Computed values

1. Si-N bond breaking by acid hydrolysis (H3O⁺, aqueous) in the SiF3-NHCH3 cluster model of SiCN, 3 additional explicit water molecules, 1 M etchant, associative mechanism: PBE0-D3(BJ)/SMD//B3LYP-D4 (remark: this method missed its lab check; the change with temperature is unreliable; probably too high, as the hydronium must stay beside the bond; ωB97M-V's Si-N barriers are far below those from measured etch rates) log10 of the Eyring rate per bond in s⁻¹ (80 °C, 1 mol/L of etchant) 4.5, log10 of the Eyring rate per bond in s⁻¹ (160 °C, 1 mol/L of etchant) 4.6
2. aqueous-phase hydrolysis of the Si–O linkage in Si(CH3)2(OH)-OH, a cluster mimicking a low-dielectric-constant organosilicate, with the assistance of H3PO4, explicit solvation by 3 extra waters, 1 molar etchant, direct channel, not via an adduct: ωB97M-V/C-PCM//B3LYP-D4 (remark: this method missed its lab check; the change with temperature is unreliable) log10 of the Eyring rate per bond in s⁻¹ (80 °C, 1 mol/L of etchant) -1.4, log10 of the Eyring rate per bond in s⁻¹ (160 °C, 1 mol/L of etchant) -0.4
3. reaction of the OH⁻ anion with In(OH)2(H2O)–AsH2 (model compound for InAs) that cleaves the In–As linkage in water, microsolvated by 6 additional H2O, c(etchant) = 1 mol/L, bond hydrolysis: ωB97M-V/C-PCM//B3LYP-D4 (remark: this method missed its lab check; the change with temperature is unreliable; the metal has fewer neighbors than in many solids, so may react far more easily than its film; the metal may hold too few waters; ωB97M-V's barriers on metals are below measured ones) log10 of the Eyring rate per bond in s⁻¹ (80 °C, 1 mol/L of etchant) -1.4
4. the aqueous cleavage of the Si-O bond of Si(OSiH3)F2-OSiH3 (a cluster model of SiO2) by water, no further explicit waters, etchant at 1 mol/L, direct path with no adduct: ωB97M-V/C-PCM//B3LYP-D4 (remark: this method missed its lab check; the change with temperature is unreliable) log10 of the Eyring rate per bond in s⁻¹ (80 °C, in pure water) -6.9, log10 of the Eyring rate per bond in s⁻¹ (160 °C, in pure water) -4.2